Calculations on Mo2MnSnN (space group P4/mmm) with r2SCAN with spin–orbit coupling yield an orbital moments (spins along c, Mo) of 0.005 μB, an orbital moments (spins along c, Mn) of 0.029 μB, an orbital moments (spins along c, Sn) of 0.001 μB, an orbital moments (spins along a, Mo) of 0.017 μB and an orbital moments (spins along a, Sn) of 0.002 μB.

Calculations on the 197Au Mössbauer spectrum of Cu6AuAl2 (space group P-1) with DFT (r2SCAN) yield a quadrupole splitting (Au) of 0.97 mm/s, a field gradient Vzz (Au) of 8.08 ×10²¹ V/m² and a field gradient's asymmetry (Au) of 0.89.

Calculations on NaAuP (space group C2/m) with DFT (r2SCAN) yield a quadrupole coupling size (Au) of 697 MHz and a highest NQR line (Au) of 381 MHz.

With r2SCAN with spin–orbit coupling, we obtain for CrNi5 (space group P-62m) a magnetic anisotropy constant of 0.16 MJ/m³, a magnetic anisotropy energy of 0.016 meV per magnetic atom, a magnetic anisotropy field of 0.40 T, a magnetic hardness parameter of 0.45 and a bound on the energy product of 191 kJ/m³.

With r2SCAN+rVV10, we obtain for the 197Au Mössbauer spectrum of CsAuI4 (space group C2/c) a quadrupole splitting (Au) of 1.19 mm/s, a field gradient Vzz (Au) of 11.0 ×10²¹ V/m² and a field gradient's asymmetry (Au) of 0.33.

With r2SCAN with spin–orbit coupling, we obtain for NiRhCu (space group P21/m) a magnetic anisotropy constant of 0.077 MJ/m³ and a magnetic anisotropy energy of 0.0087 meV per magnetic atom.

Calculations on TiTaPt2 (space group Cmmm) with DFT (r2SCAN) yield a field gradient's asymmetry (Ta) of 0.46.

With DFT (r2SCAN), we obtain for amorphous Al0.9Ga0.1O1.5 on Si (remark: a learned potential made the glass; this method failed its lab check) an insulator density of 3.172 g/cm³ and an insulator's optical permittivity of 2.747.